Computed values

Task: estimate the RPBE result for Al diffusion along the coincidence interface of Ru(0001) with Ta-terminated WC-type TaN(0001) (near-coincidence 16:13 cell, rotated through 13.9°, TaN layer under 2.2% and 2.2% in-plane strain) (remark: the same calculation in r2SCAN missed its lab check; an idealized interface).
Answer: energy of Al in the substitutional position above its ground-state configuration there 0.00 eV and energy difference between the substitutional Al–vacancy pair on Ru sites and the most stable state of Al there 1.25 eV